{"formula": "CsTlGeS3", "sg": "P-1", "xc": "r²SCAN+rVV10", "mean Cs Bader volume [Å³]": 37.4, "mean Tl Bader volume [Å³]": 32.5, "mean Ge Bader volume [Å³]": 13.0, "mean S Bader volume [Å³]": 32.5}
{"formula": "C12H9Br2O4P", "sg": "No. 7", "xc": "r²SCAN+rVV10", "mean C Bader volume [Å³]": 10.8, "mean H Bader volume [Å³]": 5.9, "mean P Bader volume [Å³]": 2.9, "mean O Bader volume [Å³]": 16.2, "mean Br Bader volume [Å³]": 36.5}
{"formula": "Y4SbAs2", "sg": "No. 63", "xc": "r²SCAN+rVV10", "mean Y Bader volume [Å³]": 18.7, "mean Sb Bader volume [Å³]": 45.1, "mean As Bader volume [Å³]": 34.7}
{"formula": "Ti6NbIn5", "sg": "No. 65", "xc": "DFT-r2SCAN", "mean Ti Bader volume [Å³]": 13.7, "mean Nb Bader volume [Å³]": 22.1, "mean In Bader volume [Å³]": 24.5}
{"formula": "Zr2BrCl3", "sg": "No. 187", "xc": "r²SCAN+rVV10", "mean Zr Bader volume [Å³]": 15.9, "mean Br Bader volume [Å³]": 27.7, "mean Cl Bader volume [Å³]": 24.8}
{"formula": "PaRu2Au", "sg": "No. 123", "xc": "DFT-r2SCAN", "mean Pa Bader volume [Å³]": 17.4, "mean Ru Bader volume [Å³]": 16.3, "mean Au Bader volume [Å³]": 18.6}
{"formula": "Ca8AsP5", "sg": "I-4", "xc": "DFT-r2SCAN", "mean Ca Bader volume [Å³]": 14.2, "mean As Bader volume [Å³]": 38.3, "mean P Bader volume [Å³]": 36.6}
{"formula": "BaAu5In2", "sg": "No. 62", "xc": "DFT-r2SCAN", "mean Ba Bader volume [Å³]": 26.5, "mean Au Bader volume [Å³]": 24.1, "mean In Bader volume [Å³]": 18.1}